[DFT-PBEsol] orthorhombic titanium disilicide [Fddd], added S atom, on the Si sublattice, displacing the host Si, axes ordered a < b < c (remark: not checked against measurements; a lower pair with a displaced host atom isn't counted): relative formation energy of S (most stable site = 0) under extreme Ti-rich conditions, at which a native defect forms at no energy cost = 3.40 eV, relative formation energy of S (most stable site = 0) under extreme Si-rich conditions, at which a native defect forms at no energy cost = 1.64 eV, relative formation energy of S (most stable site = 0) at chemical potentials midway between the two limits = 2.52 eV